Relaxed structures from a DFT study of Ti on Mg's site next to a vacancy of O in MgO (Fm-3m)

They can include metastable forms and reference structures, such as a clean host or a free molecule. Learned potentials proposed many of the starting structures, and made any amorphous part.

A periodic cell (Mg79O79Ti, charge -1, net moment 3 μB), relaxed in DD-r2SCAN (33.3% exact exchange):
159
Lattice="4.1658 8.3316 -8.3316 8.3316 8.3316 4.1658 8.3316 -8.3316 4.1658" pbc="T T T"
Mg 4.166 8.329 -8.33
Mg 4.166 6.242 -6.252
O 6.249 6.244 -6.251
Mg 6.254 8.327 -6.251
O 8.33 4.172 -6.23
Mg 10.418 2.08 -4.158
O 12.509 2.084 -4.153
Mg 4.165 4.169 -4.164
O 6.245 4.168 -4.158
Mg 8.328 4.164 -4.161
O 10.413 4.165 -4.158
O 4.166 6.235 -4.183
Mg 6.246 6.25 -4.164
O 8.332 6.247 -4.165
Mg 10.41 6.242 -4.166
O 12.479 6.235 -4.166
O 6.263 8.329 -4.184
Mg 8.332 8.329 -4.166
O 10.41 8.329 -4.171
Mg 12.472 8.326 -4.168
O 8.343 10.415 -4.178
Mg 10.413 10.417 -4.17
O 12.479 10.42 -4.168
O 10.413 12.499 -4.167
O 12.496 14.579 -4.164
O 8.328 2.088 -4.147
O 8.325 -0.002 -2.078
Mg 10.414 -0.003 -2.082
O 12.502 -0.002 -2.087
O 2.085 2.083 -2.075
Mg 4.162 2.085 -2.08
O 6.241 2.083 -2.079
Mg 8.326 2.085 -2.081
O 10.414 2.083 -2.082
Mg 12.501 2.085 -2.083
O 14.587 2.083 -2.085
O 4.164 4.166 -2.083
Mg 6.244 4.173 -2.08
O 8.329 4.167 -2.081
Mg 10.414 4.167 -2.082
O 12.498 4.167 -2.083
Mg 14.584 4.173 -2.085
O 6.253 6.248 -2.086
O 10.414 6.247 -2.082
O 14.575 6.248 -2.079
Mg 8.329 6.252 -2.079
Mg 12.499 6.252 -2.086
O 8.349 8.329 -2.094
Mg 10.414 8.329 -2.082
O 12.479 8.329 -2.071
Mg 14.589 8.34 -2.093
Mg 8.338 10.411 -2.087
O 10.414 10.415 -2.082
Mg 12.489 10.411 -2.078
Mg 16.662 10.397 -2.068
Mg 10.414 12.499 -2.082
O 12.489 12.496 -2.083
Mg 14.578 12.486 -2.082
O 16.661 8.301 -1.959
O 14.536 10.42 -2.04
O 10.415 -4.165 0.002
Mg 6.247 -2.092 0.001
O 8.332 -2.084 -0.001
Mg 10.418 -2.079 0.002
O 2.088 -0.004 0.005
Mg 4.165 -0.006 0
O 6.242 -0.004 -0.004
Mg 8.33 -0.002 0
O 10.403 -0.002 -0.018
Mg 12.499 -0.006 -0.024
Mg 2.085 2.085 0.004
O 4.165 2.083 0
Mg 6.245 2.085 -0.003
O 8.318 2.084 -0.012
Mg 10.409 2.08 -0.007
O 12.5 2.088 -0.018
Mg 14.588 2.08 -0.007
Mg 4.165 4.177 0.001
O 6.249 4.166 -0.001
Mg 8.329 4.169 0
O 10.414 4.165 -0.007
Mg 12.499 4.164 -0.004
O 14.582 4.168 -0.006
Mg 16.663 4.169 -0.001
O 8.349 6.235 0.001
Mg 10.417 6.242 0.001
O 12.495 6.247 0
Mg 14.582 6.25 -0.001
O 16.662 6.235 0.018
Mg 6.237 6.27 0.001
Mg 18.742 6.252 -0.001
Mg 8.356 8.326 0.003
O 10.418 8.329 0.006
Mg 12.496 8.329 0.002
O 14.565 8.329 0.019
Mg 16.66 8.326 0.025
O 18.757 8.329 0.019
Mg 10.415 10.417 0.005
O 12.484 10.415 0.013
Mg 14.571 10.412 0.008
O 12.498 -0.03 1.96
O 10.372 2.089 2.04
O 14.623 2.089 2.041
Mg 6.249 -4.177 2.085
O 8.338 -4.164 2.086
Mg 10.417 -4.158 2.087
Mg 4.165 -2.092 2.082
O 6.246 -2.087 2.082
Mg 8.332 -2.082 2.085
O 10.41 -2.084 2.079
Mg 12.497 -2.061 2.094
O 4.169 -0.004 2.077
Mg 6.245 -0.004 2.077
O 8.312 -0.003 2.068
Mg 10.424 0.008 2.093
Mg 14.571 0.008 2.094
Mg 4.168 2.085 2.081
O 6.245 2.083 2.076
Mg 8.323 2.08 2.075
Mg 12.498 2.065 2.069
O 4.166 4.166 2.084
Mg 6.245 4.173 2.079
O 8.324 4.168 2.081
Mg 10.413 4.154 2.082
O 12.497 4.172 2.065
Mg 14.581 4.154 2.083
O 16.67 4.165 2.084
O 6.252 6.248 2.088
Mg 8.33 6.25 2.081
O 10.416 6.244 2.085
Mg 12.497 6.24 2.084
O 14.578 6.244 2.086
Mg 16.662 6.242 2.087
O 18.745 6.247 2.083
O 8.35 8.329 2.098
Mg 10.416 8.327 2.089
O 12.493 8.328 2.089
Mg 14.574 8.327 2.086
Mg 8.333 -4.163 4.167
O 10.413 -4.165 4.168
Mg 10.424 -2.061 4.166
O 12.497 -2.104 4.166
O 10.291 -0.03 4.165
O 14.703 -0.03 4.167
Ti 12.497 0.251 4.166
Mg 10.399 2.065 4.165
Mg 14.594 2.065 4.167
O 16.681 2.088 4.169
Mg 12.497 4.127 4.166
Mg 8.326 4.164 4.164
O 10.396 4.172 4.166
O 14.598 4.172 4.167
Mg 16.667 4.164 4.169
Mg 10.415 6.24 4.166
O 12.497 6.239 4.166
Mg 12.496 -2.061 6.239
Mg 14.569 0.008 6.24
O 14.622 2.089 6.292
Mg 16.67 2.08 6.257

A periodic cell (Mg79O79Ti, charge +1, net moment 1 μB), relaxed in r2SCAN:
159
Lattice="4.2038 8.4076 -8.4076 8.4076 8.4076 4.2038 8.4076 -8.4076 4.2038" pbc="T T T"
O 8.407 4.205 -6.305
Mg 4.203 6.285 -6.29
O 6.301 6.312 -6.312
Mg 8.407 6.305 -6.304
Mg 6.319 8.409 -6.266
Mg 8.412 10.513 -6.299
O 8.415 2.093 -4.204
Mg 10.476 2.143 -4.204
Mg 4.203 4.201 -4.2
O 6.305 4.202 -4.204
Mg 8.399 4.212 -4.204
O 10.513 4.208 -4.204
O 4.203 6.305 -4.202
Mg 6.304 6.302 -4.198
O 8.405 6.308 -4.206
Mg 10.505 6.316 -4.204
O 6.301 8.408 -4.201
Mg 8.409 8.409 -4.199
O 10.505 8.409 -4.207
O 8.406 10.509 -4.204
Mg 10.508 10.506 -4.203
O 10.511 12.608 -4.204
Mg 6.305 0.001 -2.101
O 8.419 0.002 -2.113
Mg 10.495 0.002 -2.063
O 12.611 -0.015 -2.098
O 2.101 2.099 -2.103
Mg 4.208 2.106 -2.106
O 6.305 2.1 -2.101
Mg 8.402 2.106 -2.097
O 10.509 2.099 -2.1
Mg 12.611 2.114 -2.064
O 14.714 2.1 -2.099
O 4.202 4.202 -2.098
Mg 6.305 4.204 -2.101
O 8.408 4.202 -2.105
Mg 10.508 4.209 -2.098
O 12.611 4.204 -2.105
Mg 14.713 4.21 -2.096
O 6.305 6.305 -2.101
Mg 8.407 6.304 -2.104
O 10.509 6.307 -2.103
Mg 12.61 6.315 -2.098
O 14.714 6.309 -2.099
Mg 6.305 8.407 -2.101
O 8.406 8.407 -2.105
Mg 10.51 8.409 -2.106
O 12.61 8.409 -2.101
Mg 14.71 8.409 -2.102
O 16.826 8.409 -2.089
Mg 8.407 10.511 -2.105
O 10.508 10.51 -2.102
Mg 12.611 10.507 -2.101
O 14.715 10.508 -2.1
Mg 10.508 12.607 -2.099
O 12.611 12.609 -2.102
Mg 14.713 12.606 -2.098
O 10.508 -4.203 0
Mg 6.307 -2.101 0
O 8.409 -2.099 -0.002
Mg 10.509 -2.105 0.005
O 2.008 0.013 0.001
Mg 4.229 0.001 0.001
O 6.308 0.001 -0.002
Mg 8.405 0.001 0.005
O 10.513 0.001 0.003
Mg 12.61 -0.004 0.026
Mg 2.134 2.143 0.001
O 4.195 2.093 0.001
Mg 6.308 2.103 0.001
O 8.408 2.101 0
Mg 10.506 2.106 0.011
O 12.611 2.1 0.004
Mg 14.716 2.107 0.011
Mg 4.211 4.212 0.001
O 6.305 4.202 0.001
Mg 8.407 4.201 -0.003
O 10.51 4.205 0.001
Mg 12.611 4.21 0.008
O 14.713 4.208 0.001
Mg 16.813 4.201 0.001
Mg 6.306 6.302 -0.005
O 8.407 6.305 -0.001
Mg 10.509 6.303 -0.004
O 12.609 6.309 0.003
Mg 14.71 6.307 0.001
O 16.828 6.319 0.001
Mg 18.909 6.268 0
Mg 8.407 8.404 -0.025
O 10.505 8.408 -0.002
Mg 12.612 8.409 -0.004
O 14.71 8.409 0.003
Mg 16.789 8.408 0
O 19.01 8.421 0
Mg 10.512 10.514 -0.009
O 12.61 10.508 0.002
Mg 14.709 10.511 0
Mg 6.304 -4.197 2.097
O 8.407 -4.203 2.106
Mg 10.509 -4.199 2.099
O 6.303 -2.099 2.1
Mg 8.407 -2.092 2.099
O 10.509 -2.101 2.104
Mg 12.611 -2.104 2.106
O 4.191 0.001 2.09
Mg 6.307 0.002 2.104
O 8.408 0.002 2.102
Mg 10.508 0.001 2.107
O 12.612 0 2.106
O 6.303 2.1 2.101
Mg 8.407 2.099 2.102
O 10.509 2.102 2.104
Mg 12.61 2.104 2.106
O 14.713 2.104 2.102
Mg 6.305 4.198 2.099
O 8.407 4.202 2.103
Mg 10.51 4.199 2.101
O 12.61 4.207 2.105
Mg 14.713 4.208 2.102
O 16.816 4.207 2.1
O 6.309 6.312 2.109
Mg 8.407 6.285 2.087
O 10.504 6.313 2.109
Mg 12.611 6.305 2.101
O 14.713 6.311 2.102
Mg 16.815 6.305 2.104
O 18.921 6.313 2.095
O 8.407 8.393 2.099
Mg 10.523 8.409 2.064
O 12.599 8.409 2.114
Ti 8.407 -8.361 4.204
O 10.505 -4.2 4.205
Mg 8.407 -4.15 4.204
O 8.407 -2.092 4.204
Mg 10.513 -2.092 4.205
O 12.613 -2.1 4.208
Mg 8.407 0.003 4.204
O 10.512 0.001 4.208
Mg 12.609 0.001 4.2
O 14.717 0.001 4.202
O 8.407 2.099 4.204
Mg 10.51 2.099 4.204
O 12.612 2.101 4.205
Mg 14.71 2.107 4.194
O 16.814 2.1 4.201
Mg 8.407 4.181 4.204
O 10.507 4.201 4.205
Mg 12.613 4.201 4.204
O 14.712 4.208 4.204
Mg 16.814 4.21 4.197
O 8.407 6.301 4.204
Mg 10.516 6.268 4.205
O 12.597 6.319 4.204
O 12.611 -4.203 6.306
Mg 12.611 -2.103 6.305
Mg 14.699 0.002 6.267
Mg 12.606 2.105 6.3
O 14.712 2.1 6.304
Mg 16.814 2.114 6.269

A periodic cell (Mg79O79Ti, net moment 2 μB), relaxed in r2SCAN:
159
Lattice="4.2038 8.4076 -8.4076 8.4076 8.4076 4.2038 8.4076 -8.4076 4.2038" pbc="T T T"
O 8.404 4.205 -6.306
Mg 4.203 6.304 -6.313
O 6.306 6.309 -6.304
Mg 6.322 8.41 -6.287
O 8.412 8.407 -6.302
Mg 8.414 10.512 -6.299
O 8.401 2.102 -4.204
Mg 10.49 2.107 -4.204
O 2.102 4.205 -4.206
Mg 4.204 4.205 -4.205
O 6.305 4.205 -4.204
Mg 8.402 4.206 -4.204
O 10.502 4.209 -4.204
O 4.203 6.304 -4.2
Mg 6.303 6.305 -4.203
O 8.406 6.307 -4.203
Mg 10.508 6.306 -4.203
O 6.306 8.407 -4.198
Mg 8.41 8.407 -4.199
O 10.51 8.407 -4.202
O 8.412 10.509 -4.197
Mg 10.51 10.51 -4.201
O 10.508 12.609 -4.203
Mg 6.305 -0.001 -2.101
O 8.402 0 -2.1
Mg 10.491 0.003 -2.084
O 12.61 -0.013 -2.069
O 2.122 2.103 -2.122
Mg 4.21 2.104 -2.106
O 6.305 2.102 -2.101
Mg 8.4 2.104 -2.097
O 10.488 2.103 -2.081
Mg 12.61 2.107 -2.083
O 14.733 2.103 -2.08
O 4.206 4.205 -2.101
Mg 6.305 4.205 -2.101
O 8.404 4.205 -2.101
Mg 10.507 4.201 -2.1
O 12.61 4.209 -2.094
Mg 14.714 4.201 -2.099
O 6.305 6.306 -2.101
Mg 8.407 6.303 -2.102
O 10.509 6.305 -2.102
Mg 12.611 6.306 -2.1
O 14.712 6.305 -2.101
Mg 16.814 6.304 -2.1
Mg 6.305 8.406 -2.101
O 8.408 8.407 -2.102
Mg 10.511 8.406 -2.103
O 12.612 8.407 -2.103
Mg 14.711 8.406 -2.104
Mg 8.409 10.511 -2.102
O 10.511 10.509 -2.102
Mg 12.613 10.51 -2.102
O 14.712 10.509 -2.104
Mg 10.51 12.613 -2.103
O 12.611 12.609 -2.1
Mg 14.711 12.613 -2.103
Mg 6.306 -2.104 0.001
O 8.407 -2.101 -0.001
Mg 10.51 -2.104 0.001
O 2.134 -0.013 0.001
Mg 4.217 -0.003 0.002
O 6.306 -0.001 0.002
Mg 8.403 0 0.004
O 10.506 -0.001 0.005
Mg 12.61 -0.003 0.014
Mg 2.12 2.107 0.001
O 4.209 2.102 0.001
Mg 6.306 2.103 0.003
O 8.401 2.101 0.005
Mg 10.503 2.104 0.008
O 12.61 2.102 0.006
Mg 14.717 2.104 0.008
Mg 4.208 4.206 0.001
O 6.305 4.205 0.001
Mg 8.406 4.205 0.002
O 10.508 4.205 0.004
Mg 12.61 4.206 0.006
O 14.713 4.205 0.004
Mg 16.816 4.205 0.001
Mg 6.307 6.305 0
O 8.407 6.304 -0.002
Mg 10.508 6.304 0
O 12.611 6.307 0.002
Mg 14.712 6.303 0
O 16.812 6.304 0
Mg 18.924 6.304 0
Mg 8.408 8.405 -0.013
O 10.512 8.407 -0.004
Mg 12.615 8.407 -0.003
O 14.712 8.407 -0.001
Mg 16.801 8.405 0
O 18.884 8.395 0
Mg 10.515 10.512 -0.006
O 12.617 10.509 -0.004
Mg 14.712 10.511 -0.002
Mg 6.304 -4.206 2.1
O 8.407 -4.199 2.095
Mg 10.511 -4.206 2.101
Mg 4.204 -2.104 2.101
O 6.306 -2.103 2.102
Mg 8.407 -2.101 2.101
O 10.509 -2.103 2.103
Mg 12.611 -2.104 2.103
Mg 6.306 -0.001 2.105
O 8.406 -0.001 2.104
Mg 10.506 -0.001 2.104
O 12.609 -0.001 2.103
O 6.305 2.101 2.105
Mg 8.405 2.102 2.103
O 10.506 2.101 2.103
Mg 12.608 2.103 2.103
O 14.713 2.102 2.102
O 4.206 4.205 2.103
Mg 6.306 4.205 2.104
O 8.406 4.202 2.101
Mg 10.507 4.205 2.104
O 12.61 4.205 2.103
Mg 14.713 4.205 2.102
O 16.815 4.205 2.102
O 6.305 6.309 2.101
Mg 8.407 6.304 2.11
O 10.51 6.309 2.102
Mg 12.611 6.305 2.104
O 14.713 6.306 2.102
Mg 16.814 6.305 2.101
O 18.915 6.309 2.103
O 8.407 8.395 2.07
Mg 10.527 8.41 2.085
O 12.616 8.407 2.101
Ti 8.407 -8.251 4.204
Mg 8.407 -4.197 4.204
O 10.516 -4.199 4.205
O 8.407 -2.103 4.204
Mg 10.51 -2.101 4.204
O 12.612 -2.101 4.204
Mg 8.407 -0.001 4.204
O 10.507 -0.001 4.203
Mg 12.607 0 4.2
O 14.711 -0.001 4.199
O 8.407 2.1 4.204
Mg 10.508 2.102 4.202
O 12.606 2.101 4.198
Mg 14.709 2.104 4.197
O 16.816 2.102 4.199
Mg 8.407 4.199 4.204
O 10.51 4.202 4.204
Mg 12.609 4.205 4.203
O 14.713 4.205 4.201
Mg 16.815 4.206 4.199
O 8.407 6.279 4.204
Mg 10.501 6.304 4.204
O 12.614 6.304 4.204
O 12.606 -0.001 6.303
Mg 14.695 0.003 6.289
Mg 12.604 2.104 6.3
O 14.692 2.103 6.285
Mg 16.815 2.107 6.287

A periodic cell (Mg79O79Ti, charge -1, net moment 3 μB), relaxed in r2SCAN:
159
Lattice="4.2038 8.4076 -8.4076 8.4076 8.4076 4.2038 8.4076 -8.4076 4.2038" pbc="T T T"
Mg 4.204 8.405 -8.406
O 8.406 4.211 -6.287
Mg 4.204 6.299 -6.309
O 6.306 6.301 -6.307
Mg 6.311 8.403 -6.307
O 8.404 2.106 -4.187
Mg 10.514 2.099 -4.195
O 12.625 2.103 -4.189
Mg 4.202 4.207 -4.201
O 6.302 4.206 -4.196
Mg 8.404 4.201 -4.199
O 10.508 4.203 -4.195
O 4.204 6.293 -4.22
Mg 6.303 6.307 -4.202
O 8.408 6.305 -4.203
Mg 10.506 6.299 -4.204
O 12.594 6.293 -4.204
O 6.319 8.404 -4.221
Mg 8.408 8.405 -4.204
O 10.505 8.405 -4.209
Mg 12.588 8.402 -4.206
O 8.421 10.51 -4.217
Mg 10.509 10.512 -4.208
O 12.594 10.514 -4.206
O 10.508 12.613 -4.205
O 12.61 14.712 -4.202
O 8.402 -0.002 -2.098
Mg 10.509 -0.003 -2.101
O 12.616 -0.002 -2.105
O 2.104 2.102 -2.094
Mg 4.199 2.104 -2.098
O 6.298 2.102 -2.099
Mg 8.402 2.104 -2.101
O 10.509 2.102 -2.101
Mg 12.616 2.104 -2.102
O 14.72 2.102 -2.104
O 4.202 4.205 -2.101
Mg 6.301 4.211 -2.099
O 8.405 4.205 -2.101
Mg 10.509 4.205 -2.101
O 12.613 4.205 -2.102
Mg 14.717 4.211 -2.104
O 6.309 6.305 -2.105
Mg 8.405 6.309 -2.098
O 10.509 6.304 -2.101
Mg 12.613 6.309 -2.105
O 14.708 6.305 -2.098
O 8.424 8.405 -2.112
Mg 10.509 8.405 -2.101
O 12.593 8.405 -2.091
Mg 14.722 8.417 -2.113
Mg 8.415 10.507 -2.107
O 10.509 10.51 -2.101
Mg 12.603 10.507 -2.096
O 14.665 10.517 -2.055
Mg 16.814 10.492 -2.09
Mg 10.509 12.613 -2.101
O 12.603 12.611 -2.102
Mg 14.711 12.599 -2.101
O 16.813 8.374 -1.984
O 10.51 -4.203 0.002
Mg 6.304 -2.111 0.001
O 8.408 -2.103 -0.001
Mg 10.512 -2.098 0.002
O 2.107 -0.004 0.005
Mg 4.203 -0.006 0
O 6.299 -0.004 -0.004
Mg 8.406 -0.002 0
O 10.498 -0.002 -0.017
Mg 12.613 -0.006 -0.022
Mg 2.104 2.104 0.004
O 4.203 2.102 0.001
Mg 6.302 2.104 -0.003
O 8.393 2.103 -0.014
Mg 10.504 2.099 -0.008
O 12.614 2.106 -0.016
Mg 14.722 2.1 -0.008
Mg 4.203 4.215 0.001
O 6.305 4.205 -0.001
Mg 8.405 4.207 0
O 10.509 4.203 -0.008
Mg 12.613 4.201 -0.004
O 14.716 4.206 -0.007
Mg 16.816 4.207 -0.001
Mg 6.295 6.326 0.001
O 8.424 6.293 0.001
Mg 10.512 6.299 0.001
O 12.61 6.305 0
Mg 14.714 6.307 -0.001
O 16.814 6.293 0.017
Mg 18.913 6.309 -0.002
Mg 8.43 8.402 0.003
O 10.513 8.405 0.006
Mg 12.61 8.405 0.001
O 14.698 8.404 0.018
Mg 16.812 8.402 0.023
O 18.927 8.405 0.018
Mg 10.509 10.512 0.005
O 12.597 10.51 0.014
Mg 14.704 10.507 0.009
O 12.612 -0.033 1.985
Mg 6.306 -4.216 2.104
O 8.415 -4.201 2.106
Mg 10.511 -4.196 2.106
Mg 4.203 -2.111 2.101
O 6.303 -2.106 2.101
Mg 8.408 -2.101 2.104
O 10.505 -2.103 2.098
Mg 12.611 -2.082 2.113
O 4.207 -0.004 2.096
Mg 6.303 -0.004 2.097
O 8.389 -0.003 2.088
Mg 10.52 0.01 2.112
Mg 14.703 0.01 2.114
Mg 4.207 2.104 2.099
O 6.302 2.102 2.095
Mg 8.399 2.1 2.093
O 10.462 2.109 2.055
Mg 12.612 2.085 2.091
O 14.76 2.109 2.056
O 4.205 4.205 2.102
Mg 6.303 4.211 2.098
O 8.399 4.206 2.099
Mg 10.508 4.192 2.101
O 12.612 4.211 2.085
Mg 14.714 4.192 2.102
O 16.823 4.203 2.103
O 6.308 6.305 2.107
Mg 8.406 6.307 2.101
O 10.511 6.301 2.103
Mg 12.611 6.297 2.104
O 14.712 6.301 2.105
Mg 16.814 6.299 2.106
O 18.916 6.304 2.102
O 8.425 8.404 2.117
Mg 10.511 8.403 2.108
O 12.607 8.404 2.108
Mg 14.707 8.403 2.105
Mg 8.409 -4.201 4.205
O 10.509 -4.203 4.206
Mg 10.519 -2.082 4.204
O 12.611 -2.116 4.204
O 10.392 -0.034 4.203
O 14.83 -0.034 4.205
Ti 12.611 0.251 4.204
Mg 10.498 2.085 4.203
Mg 14.724 2.085 4.205
O 16.831 2.106 4.207
Mg 8.403 4.201 4.202
O 10.491 4.211 4.204
Mg 12.611 4.163 4.204
O 14.73 4.211 4.205
Mg 16.819 4.201 4.207
Mg 10.51 6.297 4.204
O 12.611 6.296 4.204
Mg 12.61 -2.082 6.296
Mg 14.701 0.01 6.296
Mg 16.823 2.1 6.315
O 14.759 2.109 6.354
